Simulation summary

GaSb, doped with 10^20.53 cm⁻³ Zn, grown at 700 °C with anion share 0.5 and 10^0 bar of hydrogen / r²SCAN (remark: in holes, at the solubility limit) / log10 doping limit (cm⁻³): 20.72
CaAl12Si4O27 [P-3], neutral Si monovacancy (V_Si), Si-rich / r²SCAN / formation energy: 13.38 eV
Ba2Si [Pnma] / r²SCAN / computed minimum direct band gap: 0.16 eV
wurtzite BP [P63mc] / HSE06 / computed VBM–CBM gap: 1.70 eV [measured: BP (F-43m): band gap 2.0 eV (298 K)]
ScNi2Si2 [I4/mmm] / r²SCAN / calculated density: 5.29 g/cc / ΔE vs. competing phases: -36 meV/atom / cohesive energy per atom: 5.33 eV atom⁻¹ / D(E_F): 0.68 per eV per atom
Th27As2O51 [I-4m2] / r²SCAN / volume: 15.4 A^3/atom
VPd6Pt3 [Pm] / r²SCAN / site magnetic moment (max.): 1.10 μ_B / μ_0M_s: 0.01 T / abs(P(E_F)): 26 % / energy advantage of parallel spin alignment over the best alternative arrangement: 7.9 meV per magnetic atom
VMo (001) [P4/nmm] / GGA-PBE / workfunction: 3.71 eV